When the (021) surface plane of lithium beryllium silicate (P2$_1$/c) is calculated with DFT-r2SCAN, the surface energy σ is 0.81 J/m2.

We ran DFT-r2SCAN on antiperovskite Fe$_3$PdN and found that its mass density is 8.41 g/cc, its E$_{compound}$ − E$_{competing}$ phases is -31 meV/atom, its cohesive energy is 4.73 eV per atom and its electronic DOS g(E$_F$) is 0.66 per eV per atom.

When ε1-Cu3Ge (Pmmn) is calculated with DFT-r2SCAN, the net magnetic moment μ is 0.00 μ_B/atom.

We ran DD-r2SCANH with spin-orbit coupling on BaTe$_2$O$_4$F$_2$·H$_2$O (C2/c) and found that its E$_g$^dir − E$_g$ (DD-r2SCANH) is 0.00 eV.

We ran r2SCAN+rVV10 on HgCd$_2$SeS$_2$ (P3m1) and found that its bulk modulus B$_0$ is 59 GPa.

When Nb$_5$V$_4$O$_{12}$ (Pm) is calculated with r2SCAN+U, the bulk modulus B$_0$ is 173 GPa.

When LiVRuSi (F$\bar{4}$3m) is calculated with r2SCAN, quasi-harmonic to first order, the α$_V$/3 at 300 K (r2SCAN) is 7.7 ×10⁻⁶ K⁻¹, the linear thermal expansivity α averaged from 300 K to 1000 K using the r2SCAN meta-GGA is 8.8 ×10⁻⁶ K⁻¹, the r2SCAN-calculated mean Grüneisen constant at 300 K is 1.57 and the isochoric temperature derivative of pressure at 300 K from r2SCAN is 4.33 MPa/K.

When Al2WCN2 (P3m1) is calculated with DFT-PBEsol, the ΔE$_f$ is -0.73 eV per atom.